Simulation summary

crystal & symmetry & case & method & remark & result \\
\hline
tantalum trialuminide (TaAl3) & I4/mmm & D0_22, constant P = 8 GPa, tension ∥ [100], other stress components relaxed, stress and strain relative to the hydrostatically compressed cell & DFT (r2SCAN) & past the first instability in r2SCAN & lateral strain normal to both the tensile axis and [010] at 17.5% elongation 6.7 % \\
silica (SiO2) & P4_12_12 & α-cristobalite, uniaxial tension along [110], other stresses relaxed & DFT (r2SCAN) & the structure may change to another form before the highest stress; past the first instability in r2SCAN & transverse strain along [001] at 22.5% tensile strain 0.6 %; transverse strain along [001] at 25% tensile strain -0.2 %; transverse strain along [001] at 27.5% tensile strain -0.9 %; transverse strain along [001] at 30% tensile strain -1.6 %; transverse strain along [001] at 32.5% tensile strain -2.3 %; transverse strain along [001] at 35% tensile strain -2.8 % \\
tungsten (W) & Im-3m & ordered alloy with Ru on 1 of 16 W sites, W15Ru cell in Pm-3m, no net charge, uniaxial-stress tension in [100], other stress components zero & DFT (r2SCAN) & - & lateral strain normal to both the tensile axis and [010] at 1% elongation -0.3 %; lateral strain normal to both the tensile axis and [010] at 2.5% elongation -0.7 %; lateral strain normal to both the tensile axis and [010] at 5% elongation -1.4 %; lateral strain normal to both the tensile axis and [010] at 7.5% elongation -2.1 %; lateral strain normal to both the tensile axis and [010] at 10% elongation -2.9 %; lateral strain normal to both the tensile axis and [010] at 12.5% elongation -3.7 % \\
Pd2Al3 & P-3m1 & Ni2Al3-type (D5₁₃), [10-10] uniaxial-stress tension & DFT (r2SCAN) & - & transverse strain along [-12-10] at 15% tensile strain -6.2 %; transverse strain along [-12-10] at 17.5% tensile strain -7.4 %; transverse strain along [-12-10] at 20% tensile strain -8.9 %; transverse strain along [-12-10] at 22.5% tensile strain -10.2 %; transverse strain along [-12-10] at 25% tensile strain -11.4 % \\
Mo & Im-3m & ordered alloy with S on 1 of 16 Mo sites, neutral Mo15S cell of symmetry P4mm, in tension along [100], other stresses relaxed & DFT (r2SCAN) & the cell distorts with no load, and only one orientation of that was followed & transverse strain along [010] at 1% tensile strain -0.2 %; transverse strain along [010] at 2.5% tensile strain -0.6 %; transverse strain along [010] at 5% tensile strain -1.2 %; transverse strain along [010] at 7.5% tensile strain -1.7 %; transverse strain along [010] at 10% tensile strain -2.3 %; transverse strain along [010] at 12.5% tensile strain -2.9 % \\
KTaO3 & Pm-3m & cubic perovskite structure, in tension along [111], other stresses relaxed & DFT (r2SCAN) & run without spin, though a magnetic state lies lower at the highest stress; past the first instability in r2SCAN & lateral strain normal to both the tensile axis and [1-10] at 45% elongation -6.4 %; lateral strain normal to both the tensile axis and [1-10] at 47.5% elongation -6.5 %; lateral strain normal to both the tensile axis and [1-10] at 50% elongation -6.7 %; lateral strain normal to both the tensile axis and [1-10] at 52.5% elongation -6.8 %; lateral strain normal to both the tensile axis and [1-10] at 55% elongation -6.9 %; lateral strain normal to both the tensile axis and [1-10] at 57.5% elongation -7.2 % \\
gallium arsenide (GaAs) & F-43m & ordered alloy with Mn on 1 of 8 Ga sites, charge-neutral Ga7MnAs8 cell with F-43m symmetry, under [111] uniaxial tensile stress, remaining stresses zero & DFT (r2SCAN) & - & lateral strain normal to both the tensile axis and [1-10] at 15% elongation -2.2 %; lateral strain normal to both the tensile axis and [1-10] at 16.6% elongation -2.3 %; lateral strain normal to both the tensile axis and [1-10] at 17.5% elongation -2.2 %; lateral strain normal to both the tensile axis and [1-10] at 18.8% elongation -2.2 %; lateral strain normal to both the tensile axis and [1-10] at 20% elongation -2.2 % \\
NbN & Fm-3m & in compression along [111], other stresses relaxed & DFT (r2SCAN) & in r2SCAN the structure is unstable, or nearly so, even before it's strained & lateral strain normal to both the load axis and [1-10] at 20% axial compression 9.5 % \\
Ru & P63/mmc & ordered alloy with Cd on 1 of 16 Ru sites, neutral Ru15Cd cell of symmetry P-6m2, in tension along [0001], other stresses relaxed & DFT (r2SCAN) & run without spin, though a magnetic state lies lower at the highest stress & transverse strain along [2-1-10] at 1% tensile strain -0.2 %; transverse strain along [2-1-10] at 2.5% tensile strain -0.6 %; transverse strain along [2-1-10] at 5% tensile strain -1.1 %; transverse strain along [2-1-10] at 7.5% tensile strain -1.5 %; transverse strain along [2-1-10] at 10% tensile strain -2.0 %; transverse strain along [2-1-10] at 12.5% tensile strain -2.4 % \\
ruthenium monosilicide (RuSi) & Pm-3m & uniaxial tension along [111] superimposed on a constant hydrostatic pressure of 4 GPa, other stress components relaxed, stress and strain relative to the hydrostatic state & DFT (r2SCAN) & past the first instability in r2SCAN & transverse strain along [1-10] at 10% tensile strain -2.9 %; transverse strain along [1-10] at 12.5% tensile strain -3.5 %; transverse strain along [1-10] at 15% tensile strain -4.0 %; transverse strain along [1-10] at 17.5% tensile strain -4.6 %; transverse strain along [1-10] at 20% tensile strain -5.2 %; transverse strain along [1-10] at 22.5% tensile strain -5.7 % \\
silicon carbide (SiC) & F-43m & under uniaxial compression along [110], all other stress components relaxed & DFT (r2SCAN) & past the first instability in r2SCAN & transverse strain ε_[001] under an applied compressive strain of 24% 6.8 % \\